First-principles data

formula	space group	case	method	remark	result
CH$_3$C(CH)C(CH$_2$)CH$_3$* dissociation to CH$_3$C(C)C(CH$_2$)CH$_3$* + H* at the (10-15) surface of ruthenium	-	-	rev-vdW-DF2	this method missed its lab check	forward activation barrier from the adsorbed reactant 0.21 eV
gas-phase ligand-exchange reaction TiI4 + Al(CH3)3 → Ti(CH3)I3 + Al(CH3)2I	-	-	r²SCAN-D4//ωB97X-D3(BJ)	not checked against measurements	enthalpy change of the reaction at 298 K 0.7 kJ/mol
gas-phase reaction MoOF$_4$ + HI → MoOF$_3$I + HF	-	-	PW6B95-D3(BJ)//ωB97X-D3(BJ)	the same calculation in ωB97M-V missed its lab check on transition metals' reaction enthalpies	enthalpy change of the reaction at 298 K 16.6 kJ/mol
the reaction Si2* → 2 Si* on Si-terminated C54-TiSi2(111)	-	-	r²SCAN+rVV10//rev-vdW-DF2	not checked against measurements; the surface itself rearranges	reaction energy relative to isolated adsorbed species, without coadsorbate interactions 0.38 eV
α-cristobalite SiO2(101) with 4.9 single silanols per nm²	-	etch step (*NH)(*O)2SiF + HF(g) + HF(g) → (*O)2SiF2···*NH2 + HF(g) (HF adding across the Si-N back bond, with a second HF as the proton's relay; NH in place of one of the site's O neighbours), 1.63 nm² cell	HSE06-D3(BJ)//r²SCAN+rVV10	not checked against measurements	total binding energy of the two co-adsorbed molecules before reaction (negative if bound) -0.98 eV; energy of reaction between the separated reactants and the separated products -0.21 eV; E$_{rxn}$ at the best site found, isolated reactants to isolated products -0.46 eV; reaction energy with products still adsorbed, relative to the separated reactants -0.72 eV
amorphous Si3N4 with 4.3 NH2 and 4.3 NH per nm²	-	reaction N-H* + HfCp(NMe2)3 → N-Hf(C5H5)(NMe2)2* + HNMe2 (HfCp(NMe2)3 = (cyclopentadienyl)tris(dimethylamido)hafnium) at a full inhibitor layer of hexafluoroacetylacetone (enol) (bound by Hhfac + NH2* → C5HO2F6* + NH3; 1.7 per nm²), 1.16 nm² cell	HSE06-D3(BJ)//r²SCAN+rVV10	not checked against measurements; its edge-sharing tetrahedra may be unusually reactive; one patch of a glass that a learned potential made; the separated products may be too high; the slab has a lower form	E(separated products) − E(separated reactants) 0.94 eV
TS for gas-phase activation of N2H4 by RhCl(PF3) via oxidative addition to form Rh(NH2)2Cl(PF3)	-	triplet pathway	ωB97X-D3(BJ)	-	imaginary frequency ν‡ (absolute value) 992 cm^-1; Hirshfeld charge of the first reactant fragment -0.14 e; net spin population on the first reactant fragment 1.41
rutile TiO2 with 1 Sc for Ti and 1 Ta for Ti in 8 formula units	-	lowest arrangement found, stress-free, space group Cm, the ideal rutile cell's axes a ≤ b, single domain at 0 K and fixed strain	r²SCAN+rVV10 with PBEsol's Born charges and ε∞	this method missed its lab check; functionals give different space groups; seems to include a switch that may be irreversible; the cell is polar, so this may be a frozen ferroelectric's response; undoped rutile TiO2 comes out much too soft	b-axis relative permittivity between −1 and +1 MV/cm 210; field-induced polarization at 1 MV/cm along the b axis, for the stiffer field polarity 15.51 μC/cm2; stored energy density at 1 MV/cm along the b axis for the stiffer field polarity 6.16 J/cm³; b-axis polarisation at 1 MV/cm relative to zero field (softer sense) 21.57 μC/cm2; b-axis energy storage density (ESD) at 1 MV/cm in the softer sense 6.44 J/cm³
reaction AlH(CH3)2Cl* + RhCl2* → AlH(CH3)Cl* + Rh(CH3)Cl2* on the Al/Rh-terminated RhAl(110) surface	-	-	RPBE//rev-vdW-DF2	this method puts whole depositions too far uphill; a bond is so stretched that an adsorbate may be little more than its pieces	reaction energy relative to isolated adsorbed species, without coadsorbate interactions -0.06 eV
gas-phase DEA reaction e⁻ + GaI → Ga + I⁻	-	-	CCSD(T)//ωB97X-D3(BJ)	not checked against measurements	reaction threshold energy from thermochemistry at 0 K 0.43 eV
the reaction AlBrI2* → AlI2* + Br* on Al-terminated γ-TiAl(110)	-	-	optB88-vdW//rev-vdW-DF2	the same calculation in rev-vdW-DF2 missed its lab check	forward activation barrier from the adsorbed reactant 0.07 eV; transition-state energy relative to the gas-phase reactant -2.16 eV
polar orthorhombic (Pca21) ZrO2 with La on 6.25% of the cation sites, Ce on 3.12% of the cation sites and compensating vacancies on 1.56% of the O sites	-	stress-free, one quasi-random Zr29La2CeO63 cell	PBEsol	not checked against measurements	theoretical bandgap (counting any defect levels) 2.08 eV
Si dangling bond (three O back bonds) near the interface of SiO$_2$ with the polar faces of 4H-SiC	-	4.6 Å into the amorphous SiO2 from interface 1, the Si face, (0001), of 4H-SiC against SiO2, total charge 0, reaction: Si• + HF → Si-F + H	RPBE + transition-state theory with a kT/h prefactor	one path at one site in one model; the released atom ends up bonded, not free; an end point may not be fully relaxed; more than one step, with one saddle converged; the reactants have a lower arrangement; not checked against measurements	log10(k$_f$/s⁻¹) with zero-point energy correction at 125 °C 4.2; log10(k$_f$/s⁻¹) with zero-point energy correction at 400 °C 8.0
a regular O atom near the interface of amorphous HfO2 on amorphous In3GaZn2O8	-	2.1 Å into the amorphous HfO2 from interface 2, total charge +1, reaction: O-H → H on another O, sought towards the channel's middle	r²SCAN + harmonic transition-state theory	one path at one site in one model; only H's modes are counted, with one too many at the saddle; no tunnelling; not checked against measurements	k$_H$/k$_D$ for the reverse reaction at 125 °C 2.3; k$_H$/k$_D$ for the reverse reaction at 400 °C 1.6
initially bare Cu(111), after adsorbing 13.7 I per nm²	-	0.66 nm² cell	r²SCAN+rVV10	a rebuilt layer, which a real surface needn't reach; r2SCAN+rVV10's magnetism here may be an artefact	average Bader charge, before surface modification, on surface Cu atoms that receive 1 added I -0.01 e; avg. Bader partial charge, surface Cu carrying 1 added I, after modification 0.10 e; starting mean length of the surviving Cu–Cu back bonds at surface Cu to which 1 added I will be bonded 2.513 Å; ⟨d(Cu–Cu)⟩ of the intact back bonds after modification for surface Cu bonded to 1 of the added I atoms 2.516 Å
vanadium trialuminide (Al$_3$V)	I4/mmm	vanadium on the aluminum site, DO22 phase, 4-fold site with -4m2 symmetry	PBEsol + dilute-defect thermodynamics	not checked against measurements	effective defect formation energy E$_f$,eff from the local Arrhenius slope of concentration at 300 °C, stoichiometric compound 1.54 eV; effective defect formation energy E$_f$,eff from the local Arrhenius slope of concentration at 300 °C, off-stoichiometric with 0.2 at.% excess Al 3.23 eV; effective defect formation energy E$_f$,eff from the local Arrhenius slope of concentration at 300 °C, off-stoichiometric with 0.2 at.% excess V 0.28 eV